Calculated properties

[rev-vdW-DF2] CH3CH2O adsorbed on Rh(111) precovered with 1.9 acac per nm², 1.57 nm² cell, acac: acetylacetonate: net Bader charge on the adsorbate = -0.43 e, work function change on adsorption = -0.21 eV, highest harmonic wavenumber of the adsorbate = 3003 cm-1
[rev-vdW-DF2] Ni(CH3CH(CH3)NC(CH3)NC(CH3)CH3)/NiAl(100) (Al-terminated): net Bader charge on the adsorbate = -2.75 e, work function change on adsorption (one adsorbate per 1.49 nm²) = -0.65 eV, highest harmonic wavenumber of the adsorbate = 3137 cm-1
[rev-vdW-DF2] (CH3)2NNH2/Ru(0001) precovered with hfac at a density of 1.3 nm⁻², 1.59 nm² cell, hfac: hexafluoroacetylacetonate: net Bader charge on the adsorbate = 0.30 e, work function change on adsorption = -0.70 eV, highest harmonic wavenumber of the adsorbate = 3289 cm-1
[rev-vdW-DF2] Cl adatom on Ni-terminated δ-Ni2Si(100) (b < a < c setting) with 3.8 SiCl nm⁻² preadsorbed, periodic surface cell of 1.05 square nanometres: net Bader charge on the adsorbate = -0.47 e, work function change on adsorption = 0.08 eV, highest harmonic wavenumber of the adsorbate = 215 cm-1
[rev-vdW-DF2] CH4 on Si-terminated Mo3Si(110) with a preadsorbed CH3 density of 7.4 × 10¹⁴ cm⁻², periodic surface cell of 1.35 square nanometres (remark: the layer has a lower arrangement that the search missed): net Bader charge on the adsorbate = -0.01 e, work function change on adsorption = 0.00 eV, highest harmonic wavenumber of the adsorbate = 3059 cm-1
[rev-vdW-DF2] SiH3SiHSiH3 on Si-terminated TaSi2(10-12) with a preadsorbed CH3 density of 7.9 × 10¹⁴ cm⁻², periodic surface cell of 1.53 square nanometres (remark: the surface itself rearranges; the layer rearranges into a higher form than its reference, and a lower one may exist; an adsorbed state may be short-lived; the layer has a lower arrangement that the search missed): net Bader charge on the adsorbate = -0.60 e, work function change on adsorption = 0.05 eV, highest harmonic wavenumber of the adsorbate = 2178 cm-1
[rev-vdW-DF2] atomic H adsorbed on Co/Si-terminated CoSi(100) precovered with 3.4 CO per nm², 1.17 nm² cell: net Bader charge on the adsorbate = -0.48 e, work function change on adsorption = 0.03 eV, highest harmonic wavenumber of the adsorbate = 1358 cm-1
[rev-vdW-DF2] WO2Cl2 on Si-terminated tetragonal WSi2(112) with 18.5 preadsorbed W atoms per nm², periodic surface cell of 1.24 square nanometres (remark: the surface itself rearranges; an adsorbed state may be short-lived; it may split as it lands; the layer is metastable): net Bader charge on the adsorbate = -1.75 e, work function change on adsorption = 0.27 eV, highest harmonic wavenumber of the adsorbate = 623 cm-1
[r2SCAN+rVV10] CH4/TiO2-terminated tetragonal SrTiO3(001) (clean), molecular adsorption, coverage 0.83 nm⁻² (remark: the real surface's reconstruction is left out): net Bader charge on the adsorbate = 0.01 e, vacuum level shift on adsorption = -0.19 eV
[r2SCAN+rVV10] EtOH adsorbed on hydroxylated MgO(111), with 13.1 bridging OH per nm², coverage 1.09 per nm², intact: net Bader charge on the adsorbate = -0.04 e, vacuum level shift on adsorption = 0.58 eV
[rev-vdW-DF2] atomic O adsorbate on the Si termination of CoSi2(111) after preadsorption of N to an areal density of 9.9 atoms/nm², periodic surface cell of 1.12 square nanometres (remark: the surface itself rearranges; an adsorbed state may be short-lived; may include a further rebuilding of the surface): net Bader charge on the adsorbate = -1.57 e, work function change on adsorption = 0.08 eV, highest harmonic wavenumber of the adsorbate = 684 cm-1
[r2SCAN+rVV10] SiH3(NiPr2)(ads) on clean Cu(100), molecular adsorption, coverage 0.99 nm⁻² (remark: at best metastable, as a reacted form is lower in r2SCAN+rVV10): net Bader charge on the adsorbate = -0.24 e, work function change on adsorption = -0.98 eV
[r2SCAN+rVV10] acetylacetone (enol) adsorbed on amorphous Si3N4 with 4.3 F and 4.3 NH per nm², molecular adsorption, coverage 0.86 nm⁻² (remark: one small patch, and a learned potential made the glass; the surface is metastable, as it has a lower form): net Bader charge on the adsorbate = 0.01 e, vacuum level shift on adsorption = -0.75 eV